DFT results

1. Au2Bi2O2SeS (space group Imma): PBEsol energy of mixing from AuBiOS and AuBiOSe in the Cmme structure 5.628 meV/atom